First-principles data

Calculations on the (001) surface of orthorhombic LaInO3 (Pnma) (8.7 Å film) with SevenNet-0 (machine-learned potential) yield an E_surf of 0.97 J/m^2.

Calculations on Ti2CN(110) surface (P4/mmm) (thickness t = 6.4 Å) with PET-OMat-S (machine-learned potential) yield an E_surf of 1.35 J/m^2.

With SevenNet-l3i5 (machine-learned potential), we obtain for the (0001) surface of geikielite (magnesium titanate) (thickness t = 14.0 Å) an E_surf of 1.59 J/m^2.

With DFT (PBEsol), we obtain for the (001) surface of TaNO (C2/m) (12.8 Å film) an E_surf of 1.26 J/m^2.

With DFT (PBE), we obtain for the (100) surface of YAgTe2 (P-421m) (13.8 Å film) (remark: doubtful: it includes the strain energy of another functional's geometry) an E_surf of 0.36 J/m^2.

Calculations on the (110) surface of TiReFeCo (P4mm) (4.2 Å film) with PET-OMat-S (machine-learned potential) yield an E_surf of 2.23 J/m^2.

Calculations on the (11-20) surface of MoRu (P-6m2) (9.6 Å film) with rVV10 (remark: doubtful: it includes the strain energy of another functional's geometry) yield an E_surf of 2.85 J/m^2.

Calculations on the (10-10) surface of titanium molybdenum nitride (TiMoN2) (P-3m1) (thickness t = 9.8 Å) with revPBE (remark: doubtful: it includes the strain energy of another functional's geometry) yield an E_surf of 1.86 J/m^2.

Calculations on the (11-20) surface of In2AsSb (R3m) (6.7 Å film) with DFT (PBEsol) yield an E_surf of 0.48 J/m^2.

Calculations on intermetallic Co2GaAl(110) surface (P4/mmm) (thickness t = 6.1 Å) with DFT (LDA) (remark: doubtful: it includes the strain energy of another functional's geometry) yield an E_surf of 2.40 J/m^2.

Calculations on the (010) surface of YScN2 (C2/m) (5.0 Å film) with DFT (PBEsol) yield an E_surf of 2.74 J/m^2.

With DFT (PBE), we obtain for the (11-20) surface of Pb3C2Ge (P3m1) (8.0 Å film) an E_surf of 0.49 J/m^2.

Calculations on the (10-10) surface of TaMoN2 (P-3m1) (9.9 Å film) with DFT (PBE) (remark: doubtful: it includes the strain energy of another functional's geometry) yield an E_surf of 1.96 J/m^2.

Calculations on the (10-10) surface of α-Ta2C (P-3m1) (13.4 Å film) with PET-OMat-S (machine-learned potential) yield an E_surf of 3.24 J/m^2.

Calculations on ZrNbCN(110) surface (P4/mmm) (thickness t = 9.1 Å) with DFT (PBE) yield an E_surf of 1.24 J/m^2.

With PET-OMat-S (machine-learned potential), we obtain for the (10-10) surface of tantalum titanium carbide (Ta2TiC3) (P-3m1) (thickness t = 8.1 Å) an E_surf of 3.44 J/m^2.

With DFT (PBEsol), we obtain for In2PAs(110) surface (I-42d) (thickness t = 8.6 Å) (remark: doubtful: it includes the strain energy of another functional's geometry) an E_surf of 0.59 J/m^2.

With DFT (PBE), we obtain for WSiC2(11-20) surface (P3m1) (thickness t = 9.3 Å) (remark: doubtful: it includes the strain energy of another functional's geometry) an E_surf of 2.10 J/m^2.

Calculations on the (001) surface of hafnium tin selenide (HfSnSe4) (I41/a) (thickness t = 6.9 Å) with PET-OMat-S (machine-learned potential) yield an E_surf of 0.31 J/m^2.

With DFT (PBE), we obtain for the (100) surface of calcium beryllium germanide (CaBe2Ge2) (P4/nmm) (thickness t = 4.0 Å) an E_surf of 0.87 J/m^2.

Calculations on rock-salt cadmium oxide(110) surface (thickness t = 8.3 Å) with DFT (PBEsol) yield an E_surf of 1.36 J/m^2. When CdO (Fm-3m) is measured, the mean surface energy is 0.5 J/m² (rough surface enthalpy from heat of dissolution of powder, heat of solution calorimetry).

With rev-vdW-DF2, we obtain for the (10-10) surface of magnesium zinc oxide (MgZnO2) (R-3m) (thickness t = 5.2 Å) (remark: doubtful: it includes the strain energy of another functional's geometry) an E_surf of 1.85 J/m^2.

Calculations on the (001) surface of magnesium zinc oxide (Mg2ZnO3) (I4/mmm) (thickness t = 6.3 Å) with DFT (PBEsol) yield an E_surf of 0.96 J/m^2.

With DFT (PBE), we obtain for B2 rubidium iodide(110) surface (thickness t = 18.5 Å) (remark: doubtful: it includes the strain energy of another functional's geometry) an E_surf of 0.10 J/m^2.